Computed values

DD-RSH-CAM gives Pb5SrTe6 (C2/m) a computed band gap of 1.4 eV.